Computed values

[mBEEF] ScBiO3 in Cc, -1.5% biaxial strain in the (100) plane: computed minimum direct energy gap = 3.073 eV
[hybrid DFT (HSE06)] Ag2HgSiS2Se2 in C2: computed band gap = 1.22 eV